r2SCAN shifted to the HSE06 gap run on Hg2TcF6 (P-1) finished: refractive index n at 33° from [100] (λ = 589 nm) = 1.78, refractive index at 589 nm in a direction 36° from the b axis = 1.82, refractive index (589 nm, 30° from c) = 2.14
r2SCAN shifted to the HSE06 gap run on NdTaO4 (P21/c) finished: refractive index (589 nm, 39° from c) = 2.10, refractive index n at 49° from [100] (λ = 589 nm) = 2.14, nb(589 nm) = 2.14
r2SCAN shifted to the HSE06 gap run on BaMgRu2O8 (P-3) finished: no(589 nm) = 2.20, index of refraction for c-polarized light (589 nm) = 2.13
r2SCAN shifted to the HSE06 gap run on Cr2EuRbO8 (No. 12) finished: n(589 nm) nearly ⊥ bc = 1.85, nb(589 nm) = 1.86, refractive index (589 nm, 5° from c) = 1.87
r2SCAN shifted to the HSE06 gap run on Hf3SnO8 (P2) finished: nb(589 nm) = 2.00, refractive index n at 4° from [100] (λ = 589 nm) = 2.04, 589 nm index of refraction with vibration direction nearly normal to (001) = 2.06
r2SCAN shifted to the HSE06 gap run on Cr2MnK2S6 (No. 12) finished: 589 nm index of refraction with vibration direction nearly normal to (001) = 2.23, nb(589 nm) = 3.30, refractive index n at 3° from [100] (λ = 589 nm) = 3.33
r2SCAN+U shifted to the HSE06 gap run on SrLaMnTiO6 (P1) finished: refractive index n at 42° from [100] (λ = 589 nm) = 2.29, refractive index (589 nm, 29° from c) = 2.30, refractive index at 589 nm in a direction 45° from the b axis = 2.33
r2SCAN+rVV10 shifted to the HSE06 gap run on C17H23NO4 (No. 1) finished: refractive index n at 57° from [100] (λ = 589 nm) = 1.61, refractive index at 589 nm in a direction 25° from the b axis = 1.72, refractive index n at 41° from [100] (λ = 589 nm) = 1.74
r2SCAN+U shifted to the HSE06 gap run on CaV4O20P4 (No. 2) finished: refractive index at 589 nm in a direction 26° from the b axis = 0.67, refractive index (589 nm, 52° from c) = 2.24, refractive index n at 30° from [100] (λ = 589 nm) = 2.43
r2SCAN shifted to the HSE06 gap run on Cs2TlTaO4 (Imm2) finished: index of refraction for a-polarized light (589 nm) = 1.88, nb(589 nm) = 1.87, index of refraction for c-polarized light (589 nm) = 1.87
r2SCAN shifted to the HSE06 gap run on SrHf(BO3)2 (R-3) finished: no(589 nm) = 1.78, index of refraction for c-polarized light (589 nm) = 1.71
r2SCAN+U shifted to the HSE06 gap run on MnH2Se2O8 (P21/c) finished: nb(589 nm) = 1.71, refractive index n at 20° from [100] (λ = 589 nm) = 1.73, refractive index (589 nm, 40° from c) = 1.75